Cu (Fm-3m), randomly placed Re atoms on Cu sites, 12.0 defects per 100 lattice sites
functional: PBEsol
closest Re···Re contact: 2.35 Å
minimum interatomic distance r_min for Re-Cu pairs: 2.50 Å
closest Cu···Cu contact: 2.42 Å

Ta (Im-3m), diffusion of interstitial nitrogen, NH₃/H₂ atmosphere at 1 bar per gas, treated as a dilute solid solution with no compound precipitation
functional: RPBE + harmonic transition-state theory on rescaled r2SCAN geometries and vibrations
remark: the same calculation in r2SCAN missed its lab check on diffusivities; beyond the dilute limit, so only a formal value
log₁₀ of the permeability Φ (atoms m⁻¹ s⁻¹) at 100 °C: 28.1
log₁₀ of the permeability Φ (atoms m⁻¹ s⁻¹) at 400 °C: 26.2
log₁₀ of the permeability Φ (atoms m⁻¹ s⁻¹) at 800 °C: 25.5

atomic Al adsorbed on Al-terminated NiAl(100)
functional: RPBE//rev-vdW-DF2
remark: the same calculation in rev-vdW-DF2 missed its lab check
formation energy relative to the Al bulk phase: -0.49 eV

rhombohedral TiBaO₃, titanium-site cerium (Ce_Ti)
functional: r2SCAN
Bader charge on Ce for defect charge state q = 0: 2.30 e

TiSi (Pnma), vacancy-assisted tungsten migration, on the Ti site, paired with a V_Ti, axes b < c < a
functional: RPBE on r2SCAN geometries
remark: the same calculation in r2SCAN missed its lab check
extrinsic diffusion activation energy (fixed vacancy concentration): 3.53 eV

single Hf adatom at a square-microfacet (A-type) step on the Pt(111) surface
functional: PBEsol
remark: the same calculation in r2SCAN+rVV10 missed its lab check on barriers; the adatom is metastable, as it's lower once it enters or rearranges the surface
activation energy for adatom hopping on the upper terrace: 0.181 eV
migration barrier along the step bottom, by hopping: 0.814 eV
hopping barrier for interlayer transport down the step, measured from the upper-edge site: 1.104 eV
ES barrier for descent by hopping, E_saddle(step) − E_saddle(terrace): 0.913 eV
exchange barrier for interlayer transport down the step, measured from the upper-edge site: 0.128 eV
Ehrlich–Schwöbel barrier via atomic exchange (saddle-point energy at the step minus that on the terrace): -0.062 eV

PtF₆ + CH₃CH(CH₃)OH → Pt(CH₃CH(CH₃)O)F₅ + HF (protonolysis, gas phase)
functional: PW6B95-D3(BJ)//ωB97X-D3(BJ)
remark: the same calculation in ωB97M-V missed its lab check on activation energies; DFT didn't confirm the whole path; strong spin-orbit coupling is left out
H(TS) − H(separated reactants) at 298 K for triplet step 2 of 2: -49.7 kJ/mol

Ru (P63/mmc), ordered alloy with Ta on 1 of 16 Ru sites, neutral Ru15Ta cell of symmetry P-6m2, in tension along [0001], other stresses relaxed
functional: r2SCAN
remark: run without spin, though a magnetic state lies lower at the highest stress
Cauchy stress at 1% tensile strain: 5.49 GPa
Cauchy stress at 2.5% tensile strain: 13.1 GPa
Cauchy stress at 5% tensile strain: 24.2 GPa
Cauchy stress at 7.5% tensile strain: 33.4 GPa
Cauchy stress at 8.8% tensile strain: 37.0 GPa
Cauchy stress at 10% tensile strain: 39.7 GPa

SiC (F-43m), interstitial C at the C core of the Lomer edge dislocation, Burgers vector 1/2⟨110⟩, line along ⟨110⟩, glide plane (001), core structure: 5/7 ring, one defect per 12.3 Å of line
functional: HSE06 on r2SCAN geometries
remark: not checked against measurements; the crystal between the cell's cores is strongly sheared
equilibrium charge state q at the dislocation core for EF = E_VBM + Eg/2: 1 e
most stable charge state in the bulk with the Fermi level at mid-gap: 1 e
core-site defect level (+2/+1) above bulk Ev: 1.05 eV
core-site defect level (+1/0) above bulk Ev: 1.26 eV
core-site defect level (0/-1) above bulk Ev: 2.08 eV
+2/+1 charge-state transition energy in the bulk crystal, away from the dislocation, referenced to the bulk valence band edge: 1.03 eV

ZrHfO₄ (Pc), vacancy on the oxygen sublattice paired with zirconium-site yttrium (V_O–Y_Zr), polar orthorhombic phase, Hf and Zr in alternate (001) planes, charge +2, spin 1/2, on the O site with 1 Hf and 2 Zr at a mean 2.11 Å, about C1 symmetry, nucleus: Hf with 7 O at 2.07 to 2.24 Å, 2.11 Å from the atom with the most spin
functional: r2SCAN on HSE06 geometries
spin-up minus spin-down electron count in the atom's Voronoi cell: -0.007 electrons

amorphous ternary oxide containing gallium and zinc in a mole ratio of 1 to 1, 11 non-hydroxyl O atoms (those within 4 Å of the defect) at interstitial H (charge -1; as a hydroxyl; nearest metals Zn at 2.4 Å, Zn at 2.5 Å, Ga at 2.6 Å, Zn at 2.7 Å and Ga at 2.9 Å)
functional: r2SCAN
remark: not checked against measurements; a learned potential made the glass; metals trap two of the electrons; without the cell's charged background, about 0.2 eV higher per unit of positive charge
average initial-state O 1s core-level binding energy shift relative to the same atoms in the defect-free structure: -0.06 eV

hydroxylated TiO₂ (anatase) (001), 4.7 terminal OH/nm^2, reaction (O)2Ti(NMe2)2* + H2O → (O)2Ti(NMe2)(OH)* + HNMe2 (co-reactant's ligand exchange; following O-H* + Ti(NMe2)4 → O-Ti(NMe2)3* + HNMe2 and then O-H* + O-Ti(NMe2)3* → (O)2Ti(NMe2)2* + HNMe2; the grafted Ti is bonded to two O of the surface), surface cell area 1.28 nm²
functional: r2SCAN+rVV10
remark: not checked against measurements; the starting fragment isn't quite the equation's
energy change on going from the separated reactants to the separated products: -0.26 eV
reaction energy excluding product desorption (separated reactants to adsorbed products): -1.24 eV
desorption energy of the gaseous product: 0.98 eV

added Co atom in a-AlN, q = +1 e, Fermi level in mid-gap, arithmetic mean over the global-minimum sites of the cells
functional: r2SCAN
remark: not checked against measurements; a learned potential made the glass
solution energy relative to bulk Co: 1.52 eV
solution energy relative to a free Co atom: -3.11 eV

the reaction IrCp(CO)2* → Ir(CO)2* + (Cp)* on Ir(111) precovered with 1.9 (Cp) per nm², 1.61 nm² cell
functional: harmonic transition-state theory on rev-vdW-DF2
remark: this method missed its lab check on clean surfaces' barriers; the layer has a lower arrangement that the search missed; may be too fast, as any rise to the separated fragments isn't counted
log10 of the reactive sticking coefficient at 300 °C, neglecting site blocking by the layer: 0.0

product complex of the gas-phase reaction Ti(N(CH3)2)4 + SiH3NHSiH3 → Ti(N(SiH3)2)(N(CH3)2)3 + HN(CH3)2, singlet; second reactant: a molecular model of an imide bridge; surface modeled: silicon nitride
functional: PW6B95-D3(BJ)//ωB97X-D3(BJ)
remark: not checked against measurements
enthalpy minus the summed enthalpies of the isolated reactants, all at 298 K: -69.0 kJ/mol

chlorine incorporated in place of oxygen in an amorphous oxide of In, Ga and Zn in the atomic ratio 10:1:1, threefold O site in the pristine host, with Ga at 1.84 Å and In at 2.04 and 2.14 Å
functional: r2SCAN
remark: a learned potential made the glass; not checked against measurements; one site in one model; includes a lasting rearrangement of the glass
Fermi level, counted upwards from the conduction band minimum, at which the ion takes two electrons and parts into a neutral O vacancy and a distant ion (charge +1): 0.61 eV

aq. reaction producing CH₃F + SiF(OH)₃ from HF + Si(OH)₃(CH₂F), 1 mol dm⁻³ in pure water, undissociated forms, no explicit solvent
functional: PBE0-D3(BJ)/SMD//B3LYP-D4
remark: checked against only a few measurements; the continuum hydrates HF too weakly
ΔG at 25 °C: -150.4 kJ/mol

monoclinic HfO₂ (P2₁/c), hafnium-site silicon paired with hafnium-site scandium (Si_Hf–Sc_Hf), charge state -2, total spin 1/2, approximate point group C1
functional: HSE06
summed spin population Σρ(Hf): 0.04 electrons
summed spin population Σρ(O): 0.34 electrons
summed spin population Σρ(Sc): 0.00 electrons
summed spin population Σρ(Si): 0.61 electrons

single titanium adatom on a free-standing 2H-MoS₂ monolayer compressed biaxially by 2%
functional: HSE06
remark: the same atoms are lower as another defect; not checked against measurements
binding energy of the free neutral atom to the sheet (positive if bound): 1.62 eV

SiO₂/Si₃N₄ interface, added P atom (bonded to 3 N at 1.70 to 1.76 Å; 2.1 Å into the amorphous Si3N4 from the interface) at a Si dangling bond (backed by three N) with P in place of the Si (charge 0; 2.1 Å into the amorphous Si3N4 from the interface) in a stack
functional: r2SCAN ΔSCF on HSE06 geometries
remark: atoms' shifts narrowly missed their lab check; one small model of the interface
P 2p3/2 peak position (binding energy, amorphous Si₃N₄ VBM at zero, calibrated to one experimental peak): 130.71 eV

3C-GaP, gallium-site mercury (Hg_Ga), charge 0, spin 1/2, about Cs symmetry, nucleus: Ga with 4 P at 2.33 to 2.37 Å, 2.33 Å from the atom with the most spin
functional: HSE06
remark: probably depends on the cell's size; sensitive to the k-mesh; the isotropic part lacks core polarization
smallest-magnitude principal value of the ⁶⁹Ga hyperfine tensor: -32.9 MHz
⁶⁹Ga principal hyperfine coupling constant (second largest in magnitude): -35.0 MHz
gallium-69 hyperfine parameter along the principal axis of strongest coupling: -37.1 MHz

aqueous-phase addition reaction [WO₄]²⁻ + C₂H₆O₂ → [WO₃(C₂H₄O₂)(H₂O)]²⁻, ligand, in any protonation state: ethylene glycol
functional: LC-ωPBE-D3(BJ)/SMD//B3LYP-D4 with no outer waters
remark: not checked against measurements, and ωB97M-V/SMD's mean absolute error on binding constants is 9.3 log units
decadic logarithm of Keq at 25 °C: -6.8

AlMo₃ (Pm-3n), vacancy-assisted sodium migration, substituting for Mo, as a complex with a vacant Mo site
functional: r2SCAN
remark: not checked against measurements
impurity–vacancy binding energy (positive if attractive): 1.49 eV

Ni₂Si (Pnma), free-standing 1.75 nm thick (001) film, atomic layers: 30, termination: Ni on Si (both surfaces), as-cut outer layer spacing: 0.64 Å
functional: RPBE on rescaled r2SCAN geometries
remark: this method missed its lab check on elements' work functions
work function: 4.52 eV

the gas-phase ligand exchange MoF6 + GeH4 → MoHF5 + GeH3F
functional: ωB97M-V//ωB97X-D3(BJ)
κ_Eck at 100 °C for the highest-lying TS: 1.1
κ_Eck at 200 °C for the highest-lying TS: 1
κ_Eck at 300 °C for the highest-lying TS: 1
κ_Eck at 400 °C for the highest-lying TS: 1

initially bare diamond(100), with symmetric dimers (2×1), after adsorbing 1.0 HF per nm², removal of one surface atom as CF(g), surface unit cell of 1.01 nm²
functional: HSE06//r2SCAN+rVV10
remark: not checked against measurements; an upper bound; r2SCAN+rVV10's magnetism here may be an artefact
lowest removal energy found among the sites, with any ligands supplied by the surface: 8.63 eV

nonpolar orthorhombic Pbcn polymorph of Hf₀.₅Zr₀.₅O₂ at cation fractions of 12.5% Sc and 6.25% Mo, unstressed, disorder represented by a single Hf₁₃Zr₁₃Sc₄Mo₂O₆₄ quasirandom cell
functional: r2SCAN+rVV10
remark: not checked against measurements
total energy difference with respect to the polar Pca2_1 polymorph: 53.2 meV per formula unit

hydroxylated monoclinic ZrO₂(-111) surface (4.5 bridging OH/nm²), surface O atom (bonded to 3 Zr, and to Al of the adsorbate; 0.9 Å below the adsorbate-free surface's top heavy atom) beside the adsorbed product of the step O-H* + AlMe2Cl → O-AlMeCl* + CH4, coverage = 0.75/nm2
functional: r2SCAN ΔSCF on r2SCAN+rVV10 geometries
remark: its lab check passed, but had no case like this; the product may have lower forms
O 1s core-level binding energy (CLBE, from the surface's pre-adsorption vacuum level, aligned to one measured peak): 534.92 eV
O 1s CLS relative to the substrate component: 0.26 eV
O 1s CLS in the initial-state approximation, relative to the substrate peak: -0.06 eV
final-state term of ΔEB(O 1s) relative to the substrate peak: 0.32 eV

amorphous SiO₂ surface with 4.1 OH nm⁻², etch step (*O)SiF3 + HCl(g) + H2O(g) → *OH + H2O(g) + SiClF3(g) (HCl breaking the last Si-O back bond, with H2O as the proton's relay; once the site has reacted with 2 HF), site with one Si atom initially bonded to three F (1.56, 1.57, 1.57 Å) and one O (1.60 Å), 1.45 nm² surface cell
functional: r2SCAN+rVV10
remark: this method missed its lab check on barriers; one patch of a glass that a learned potential made; one site of one small amorphous model; the surface is metastable, as it has a lower form
intrinsic barrier from the adsorbed state: 0.98 eV
transition-state energy relative to the separated reactants: -0.12 eV
Ea,rev (from the adsorbed products): 0.30 eV
largest cumulative energy rise from any state to a later one on the reaction and desorption pathway: 1.45 eV

Ge (Fd-3m), Bi on Ge's site at the perfect screw dislocation, Burgers vector 1/2⟨110⟩, line along ⟨110⟩, core structure: glide set, reconstructed with a double period, one defect per 16.1 Å of line
functional: HSE06 on r2SCAN geometries
remark: the same calculation in r2SCAN missed its lab check in Si; the clean core has a lower form, which was corrected for; an electronic state is unsure
defect–dislocation interaction energy, attraction counted as positive, Fermi energy 0.17 eV above the valence band edge: 0.35 eV
defect–dislocation interaction energy, attraction counted as positive, Fermi energy 0.42 eV above the valence band edge: 0.41 eV

bare Si(111)-(2×2) with adatoms and rest atoms, etch step CH3F(g) → CH3 (on 1 Si) + F (on 1 Si) (CH3F breaking its C-F bond), surface unit cell of 1.54 nm²
functional: r2SCAN+rVV10
difference in zero-point energy between the transition state and the adsorbed state (TS minus adsorbed): -0.03 eV
zero-point correction to the apparent activation barrier, measured from the separated reactants: 0.00 eV
ZPVE correction to the adsorption energy before reaction: 0.02 eV
reaction ZPE change, ΔZPE_rxn (product minus separated reactants): 0.00 eV

Ge₄Se₃S (P-1), germanium-site potassium (K_Ge), an ordered alloy, on the 2i site with 1 S + 2 Se neighbours at a mean 2.53 Å, with chemical potentials relative to the elements of 0 eV for K and 0 eV for Ge
functional: r2SCAN+rVV10 with HSE06 band edges + a hydrogenic model with r2SCAN's band mass
remark: not checked against measurements
E_f(q = 0, EF = E_VBM): -1.33 eV